DFT results

Ir3Fe in Pm-3m, +1.6% uniaxial strain parallel to [001] by GGA-PBEsol (remark: doubtful) -> magnetocrystalline anisotropy (positive for an easy axis) -1.419 meV/atom, magnetocrystalline anisotropy per volume (positive for an easy axis) -16.88 MJ/m³
Co3Fe in Pm-3m by DFT-LDA -> density of states within about 0.2 eV of the Fermi level 1.327 states/eV per atom, mean Fermi velocity 2.576 10⁵ m/s, spin polarisation near the Fermi level -35.14 %, largest spin moment on one atom 2.378 μB
α-B2O3, +3% [0001] uniaxial strain, lateral dimensions fixed by r²SCAN -> energy relative to the unstrained cell 0.769 meV/atom, uniaxial stress, positive in tension 1.513 GPa
Al4CuPtCa2 in Amm2 by HSEsol -> density of states within about 0.2 eV of the Fermi level 0.338 states/eV per atom
W3MoSSe7 in Cm by r²SCAN+D3(BJ) -> mean distance from the Mo site to its 6 nearest neighbours 2.525 Å
Al4Mn3 in I4/mmm by GGA-PBEsol -> volume 12.4 Å³/atom
Ge7SSe5Te in R3m by PET-OMAD-S (machine-learned potential) -> elastic constant C44 37.81 GPa, Poisson's ratio (Hill average) 0.253, longitudinal speed of sound in a polycrystal 3.673 km/s, transverse speed of sound in a polycrystal 2.112 km/s, elastic Debye temperature 248.5 K
TaLaSbO6 in P312 by DFT-LDA -> density of states within about 0.2 eV of the Fermi level 0.469 states/eV per atom
Co4Ag in I4/m, -1.5% (001) biaxial strain by GGA-PBEsol -> net moment 1.31 μB/atom
CuPt2Co3 in C2/m, (001) plane strained biaxially by -2.25%, remaining dimensions unchanged by r²SCAN -> mean distance to the nearest neighbour 2.477 Å, shortest distance from Pt to its first shell of neighbours 2.561 Å, longest distance from Pt to its first shell of neighbours 2.786 Å
Cd3Ni2Zr in P6/mmm by PET-OMat-S (machine-learned potential) -> elastic constant C44 47.31 GPa, Poisson's ratio (Hill average) 0.330, longitudinal speed of sound in a polycrystal 4.398 km/s, transverse speed of sound in a polycrystal 2.218 km/s, elastic Debye temperature 281.5 K
Ni5Pd2Fe2 in C2/m, -1.5% (010) biaxial strain by GGA-PBEsol -> volume 11.5 Å³/atom